## W₆PtCo (space group No. 200)
revPBE results
remark: doubtful: it includes the strain energy of another functional's geometry
heat of formation: 0.13 eV per atom

## GeSb₂SeTe₃, 2D sheet, +1.2% uniaxial strain in its plane, at right angles to a shortest lattice vector
PBEsol results
average nearest-neighbor distance ⟨dNN⟩: 2.897 Å
vertical distance between the top and bottom atoms: 10.79 Å
minimum first-shell coordination distance d_min of Se: 2.641 Å
first-shell Se bond distance (max.): 2.671 Å
in-plane strain perpendicular to the loading direction: -0.316 %

## Ta₃Mo₃N₄ (space group No. 99)
PBEsol results
heat of formation: -0.91 eV per atom

## zinc-blende SiGe (space group No. 216)
PBE results
atomic volume: 22.1 Å3/atom